Simulation summary

Within GGA-PBEsol, the (11-20) surface plane of Ca2P [R-3m] (18.7 Å thick film) (remark: doubtful: it includes the strain energy of another functional's geometry) is found to have a surface energy γ of 0.69 J m⁻². Within DFT-LDA, the (001) surface plane of Co2NiSi6 [Immm] (22.5 Å thick film) is found to have a surface energy γ of 2.04 J m⁻². Within PET-OMat-S (machine-learned potential), the (0001) surface plane of hcp cobalt (11.9 Å thick film) is found to have a surface energy γ of 2.11 J m⁻². As measured, Co (β (HCP), P63/mmc) has a mean surface energy of 2.1 J/m². Within PET-OMat-S+D3(BJ) (machine-learned potential), the (001) surface plane of W2MoSi6 [C222] (6.6 Å thick film) is found to have a surface energy γ of 2.58 J m⁻². Within PET-OMAD-S (machine-learned potential), the (001) surface plane of beta-molybdenum digermanide [I4/mmm] (16.4 Å thick film) is found to have a surface energy γ of 1.61 J m⁻². Within GGA-PBEsol, the (10-10) surface plane of molybdenum phosphide [P63/mmc] (11.1 Å thick film) is found to have a surface energy γ of 1.70 J m⁻². Within GGA-PBEsol, the (010) surface plane of zirconium germanate [Cmmm] (10.0 Å thick film) is found to have a surface energy γ of 1.28 J m⁻². Within DFT-LDA, the (100) surface plane of TiIrO4 [Cmmm] (9.5 Å thick film) is found to have a surface energy γ of 1.78 J m⁻². Within DFT-LDA, the (0001) surface plane of magnesium metagermanate ilmenite (18.3 Å thick film) (remark: doubtful: it includes the strain energy of another functional's geometry) is found to have a surface energy γ of 1.29 J m⁻². The (100) surface plane of MgZn4O5 [I-4] (3.6 Å thick film) was studied in MACE-MPA-0 (machine-learned potential), where its surface energy γ equals 1.65 J m⁻². The (100) surface plane of Zr2Ti2NbN5 [C2/m] (17.9 Å thick film) was studied in GGA-PBEsol, where its surface energy γ equals 2.75 J m⁻². Within r²SCAN, the (11-20) surface of Ti2ZrCN2 [P3m1] (4.6 Å film) (remark: doubtful: it includes the strain energy of another functional's geometry) is found to have a surface energy γ of 3.15 J m⁻².